{"compound": "Si (silicon)", "system": "yttrium at a substitutional site (Y_Si), in the growth that favours it most, with chemical potentials relative to the elements of -1.94 eV for Y and 0 eV for Si", "method": "r2SCAN with HSE06 band edges", "remark": "not converged with the cell's size; not checked against measurements", "formation energy with Fermi level at valence band top (charge +1) [eV]": 3.90, "formation energy with Fermi level at valence band top (charge 0) [eV]": 4.34, "formation energy with Fermi level at valence band top (charge -1) [eV]": 5.01, "formation energy with Fermi level in mid gap [eV]": 4.34}
{"compound": "low-density a-InGaZnO₄ (ρ = 4.75 g/cm³)", "system": "Ga atom (bonded to 4 O at 1.81 to 1.90 Å), defect-free, quenched sample 5", "method": "r2SCAN with semicore states", "remark": "such values missed their lab check; a learned potential made the glass", "quadrupole coupling C_Q of ⁷¹Ga [MHz]": 20.1}
{"compound": "wurtzite AlN with Y on 16.7% of the cation sites, with the dopants filling whole columns along c", "system": "stress-free, Al40Y8N48 cell", "method": "DFT-r2SCAN", "longitudinal sound speed along c at open circuit [km/s]": 9.69}
{"compound": "bare Mo(110) surface", "system": "ordered monolayer of the carboxylic acid C3H6O2 (R-COOH → RCOO* + ½ H2, R = ethyl), 3.58 molecules per nm², 1 per cell", "method": "rev-vdW-DF2", "remark": "not checked against measurements; a carboxylate has bent over, and binds through its carbon too", "reaction energy per molecule (from the uncoated surface and the gas, negative if favourable) [eV]": -2.43, "reaction energy per area (from the uncoated surface and the gas, negative if favourable) [eV/nm²]": -8.7}
{"compound": "HfCp(NMe2)3 adsorbed on hydroxylated anatase TiO2(001), with 4.7 terminal OH per nm²", "system": "coverage 0.78 per nm², intact", "method": "r2SCAN+rVV10", "remark": "the real surface's reconstruction is left out; at best metastable, as a reacted form is lower in r2SCAN+rVV10", "net Bader charge on the adsorbate [e]": 0.18, "vacuum level shift on adsorption [eV]": -1.10}
{"compound": "a-MoO₃ with 4.1 OH/nm² (Mo native oxide model)", "system": "reaction AcOH → OAc* + H* (by O-H scission; AcOH = acetic acid), 1.46 nm² cell", "method": "r2SCAN+rVV10", "remark": "one patch of a glass that a learned potential made", "Bader charge of the reacting Mo atom at the transition state [e]": 2.78, "Bader charge of the reacting H atom at the transition state [e]": 0.65}
{"compound": "polar orthorhombic (Pca21) HfO2", "system": "clamped to the polar phase's (111) plane at +1% biaxial strain, in its own lowest orientation", "method": "DFT-r2SCAN", "remark": "not checked against measurements", "shortest edge of the pseudocubic cell [Å]": 5.050, "middle edge of the pseudocubic cell [Å]": 5.075, "longest edge of the pseudocubic cell [Å]": 5.272}
{"compound": "amorphous In-Ga-Zn-O (In:Ga:Zn = 3:1:2)", "system": "O atom (bonded to 3 In at 2.03 to 2.20 Å), defect-free, quenched sample 6", "method": "HSE06 on r2SCAN geometries", "remark": "such values missed their lab check; a learned potential made the glass", "quadrupole coupling C_Q of ¹⁷O [MHz]": 3.16}
{"compound": "amorphous Al2O3 with 7.2 F per nm²", "system": "ligand transfer F* + AlCl(CH3)2 → CH3* + AlFCl(CH3), which hands CH3 to a top Al atom (originally bonded to 2 O and 2 F), 1.11 nm² cell", "method": "r2SCAN+rVV10", "remark": "not checked against measurements; one patch of a glass that a learned potential made; the surface is metastable, as it has a lower form", "adsorption energy before reaction (negative if bound) [eV]": -1.98, "reaction energy (from the separated reactants to the separated products) [eV]": -0.10, "reaction energy (from the separated reactants to the adsorbed products, before desorption) [eV]": -1.45, "desorption energy of the gaseous product [eV]": 1.34}
{"compound": "clean TiN(100)", "system": "surface N atom (bonded to 5 Ti, and to C of the adsorbate; 0.1 Å below the adsorbate-free surface's top heavy atom) beside intact adsorbed CO2, coverage 0.86 per nm²", "method": "r2SCAN+rVV10", "shortest bond length N-Ti [Å]": 2.13, "longest bond length N-Ti [Å]": 2.26, "bond length N-C (to the adsorbate) [Å]": 1.40}
{"compound": "indium zinc oxide (amorphous, 1 In per 2 Zn)", "system": "In atom (bonded to 6 O; 3.87 Å from the defect) at an O vacancy holding one H (charge +1; as H on metal; the missing O was bonded to 1 In and 3 Zn; nearest metals Zn at 1.6 Å, Zn at 2.3 Å, In at 2.3 Å, Zn at 2.9 Å and Zn at 3.6 Å)", "method": "LAK on r2SCAN geometries", "remark": "such values missed their lab check, which had only other elements; a learned potential made the glass; includes a lasting rearrangement of the glass", "quadrupole coupling C_Q of ¹¹⁵In [MHz]": -154}
{"compound": "intrinsic stacking fault on the (111) plane of an fcc Cu₀.₅Pt₀.₅ random solid solution", "system": "without segregation", "method": "PBEsol on r2SCAN geometries", "remark": "the same calculation in r2SCAN missed its lab check", "fault energy [mJ/m²]": 141}
{"compound": "Ru(0001) with a single adatom", "system": "reaction Ru(CO)* → Ru(CO)(g) at the added Ru atom (originally bonded to 3 Ru), 1.57 nm² cell", "method": "RPBE//r2SCAN+rVV10", "remark": "not checked against measurements; its electronic state is in doubt", "desorption energy of the etch product [eV]": 3.27}
{"compound": "reactant complex of the gas-phase reaction MoH2Cp2 + Si(O)(OSiH3)2 → MoH(OSiH(OSiH3)2)Cp2", "system": "singlet; second reactant: a molecular model of a silanone, which is an Si=O; surface modeled: silica", "method": "ωB97X-D3(BJ)", "entropy at 298 K and 1 bar relative to the separated reactants [J/(mol K)]": -206.3, "Mo-Si distance (additional bond between the two reactants) [Å]": 2.70, "Mo-Si Mayer bond order (additional bond between the two reactants)": 0.48, "total Hirshfeld charge on the first reactant's atoms [e]": 0.61}
{"compound": "polar o-phase (Pca21) ZrO₂ (100) film with 3 layers of metal ions and vacuum on both sides", "system": "polar axis c, bare", "method": "r2SCAN+rVV10", "remark": "not checked against measurements; the film left that phase as it relaxed, and what it became depends on the search", "excess energy per surface area (mean of both faces, relative to the crystal) [J/m²]": 1.648, "energy relative to the bulk monoclinic (P21/c) phase [meV per cation]": 917.5, "magnitude of the difference between its faces' vacuum levels [eV]": 0.01}
{"compound": "a-SiO₂ (4.1 OH/nm²)", "system": "etch step (*O)SiF3 + PF5(g) → *OPF4 + SiF4(g) (PF5 breaking the last Si-O back bond; once the site has reacted with 2 HF), at the Si that starts bonded to F at 1.56, F at 1.57, F at 1.57 and O at 1.60 Å, whose 1.60 Å bond breaks, 1.45 nm² cell", "method": "r2SCAN+rVV10", "remark": "one patch of a glass that a learned potential made; one site of one small amorphous model; the surface is metastable, as it has a lower form", "zero-point correction to the activation barrier (from the adsorbed state) [eV]": 0.01, "zero-point correction to the transition-state energy (relative to the separated reactants) [eV]": 0.03, "zero-point correction to the adsorption energy before reaction [eV]": 0.02, "zero-point correction to the reaction energy (from the separated reactants to the separated products) [eV]": -0.01}
{"compound": "tetragonal strontium titanate", "space_group": "I4/mcm, no. 140", "system": "titanium-site copper (Cu_Ti), charge -2, spin 1/2, about C1 symmetry", "method": "DD-PBE0 on HSE06 geometries", "remark": "some of the distortion may be the host's own", "net spin on all the Cu atoms [electrons]": 0.75, "net spin on all the O atoms [electrons]": 0.22, "net spin on all the Sr atoms [electrons]": 0.00, "net spin on all the Ti atoms [electrons]": 0.04}
{"compound": "dissociation step *Co(PF₂)(PF₃) → *Co(PF₃) + *PF₂ on the (110) facet of CoAl terminated by both Al and Co", "method": "RPBE//rev-vdW-DF2", "remark": "an earlier saddle may be higher", "activation barrier from the adsorbed reactant [eV]": 0.50}
{"compound": "amorphous AlOF", "system": "ligand transfer F* + AlCl(CH3)2 → CH3* + AlFCl(CH3), which hands CH3 to a top Al atom (originally bonded to 4 F and 2 O), 1.39 nm² cell", "method": "r2SCAN+rVV10", "remark": "not checked against measurements; one site of one small amorphous model; the starting site has a lower form", "reaction energy (from the separated reactants to the separated products) [eV]": 0.34, "reaction energy (from the separated reactants to the adsorbed products, before desorption) [eV]": -1.94, "desorption energy of the gaseous product [eV]": 2.28}
{"compound": "SiBr₃N(CH₃)₂/C49-TiSi₂(021) (Si-terminated, a < c < b)", "method": "RPBE//rev-vdW-DF2", "remark": "the same calculation in rev-vdW-DF2 missed its lab check", "adsorption energy (negative if bound) [eV]": 0.35, "formation energy (against CH4(g), NH3(g), SiH4(g), HBr(g) and H2(g)) [eV]": 0.27}
{"compound": "SiO₂ film on the Si(110) substrate", "system": "Si atom (bonded to 4 O at 1.59 to 1.63 Å; 3.4 Å from the defect's centre; 2.5 Å into the amorphous SiO2 from the interface) at interstitial H (charge -1; 0.1 Å into the Si from the interface) in a stack", "method": "PBEsol ΔSCF on HSE06 geometries", "remark": "atoms' shifts narrowly missed their lab check; one small model of the interface; the frozen core made Si's shifts 12% too large in test molecules; includes this model's interface dipole", "core-level Si 2p binding-energy shift (relative to the mean line inside the Si without the defect) [eV]": 2.51, "initial-state part of the Si 2p shift (relative to the mean line inside the Si without the defect) [eV]": 0.57, "final-state (screening) part of the Si 2p shift (relative to the mean line inside the Si without the defect) [eV]": 1.94}
{"compound": "the gas-phase dissociation ScCl3(NCMe) → ScCl2(NCMe) + Cl", "system": "NCMe: acetonitrile", "method": "PBE0-D3(BJ)//ωB97X-D3(BJ)", "remark": "not checked against measurements", "bond dissociation energy at 0 K [eV]": 4.82}
{"compound": "SrHfO₃ (perovskite, 8 f.u. cell, 1 Ta in place of Hf, 1 N in place of O)", "system": "lowest arrangement found, stress-free, space group P1, pseudocubic axes a ≤ b ≤ c", "method": "PBEsol on r2SCAN+rVV10 geometries", "remark": "not checked against measurements", "mean Born effective charge of Ta along a [e]": 6.34, "mean Born effective charge of Ta along b [e]": 6.36, "mean Born effective charge of Ta along c [e]": 7.06, "mean Born effective charge of O along a [e]": -2.82, "mean Born effective charge of O along b [e]": -2.83, "mean Born effective charge of O along c [e]": -2.73}
{"compound": "CoCp(CO)2 adsorbed on fluorinated β-Ga2O3(010), with 2.9 terminal F and 8.7 bridging F per nm²", "system": "coverage 0.73 per nm², intact", "method": "r2SCAN+rVV10", "remark": "not checked against measurements; the surface is metastable, as it has a lower form; a bond of the surface opens", "adsorption energy (negative if bound) [eV]": -1.87}